Simulation summary

crystal & case & method & equilibrium length of the product's newly created La-O bond [Å] \\
\hline
(101) face of α-cristobalite (SiO$_{2}$) bearing 4.9 single silanols (≡Si–OH) per square nanometre & reaction O-H* + La(iPrCp)3 → O-La(iPrCp)2* + iPrCpH (first ligand exchange), 1.63 nm² cell & r2SCAN+rVV10 & 2.21 \\